DFT results

[HSE06] MnFe3Co4Ni8 (Pmm2) (remark: doubtful: the cell isn't fully relaxed): density of states within about 0.4 eV of the Fermi energy = 0.281 states/eV per atom, electron spin polarization in an energy window around EF = -33.32 %, largest local magnetic moment (spin contribution) = 3.972 μB
[HSE06] NbVP (P31m), Mo incorporated on the vanadium sublattice, site fraction 1/9: density of states within about 0.4 eV of the Fermi energy = 0.347 states/eV per atom
[SevenNet-l3i5 (machine-learned potential)] Sc3GaAlN5 (Imm2): cell volume per atom = 10.7 Å^3/atom
[r2SCAN+SOC] Y3PTe2 (P-3m1), (10-10) surface, 3.6 Å film: computed energy gap = 0.00 eV
[PBEsol] Mg4Hf4CuAg3Zn4 (P-43m): excess enthalpy over a mechanical mixture of F-43m MgHfCuZn and F-43m MgHfAgZn = -0.448 meV atom⁻¹
[LDA] Ca5Zn4Ge(110) surface (P4/mmm), 5.1 Å slab: computed energy gap = 0.00 eV
[HSE06] TiNb(110) surface (I4/mmm), 14.7 Å slab: work function Φ = 3.39 eV
[r2SCAN+SOC] Rb2NaP(10-10) surface (P6_3/mmc), 4.6 Å slab: ionization potential (IP) = 1.58 eV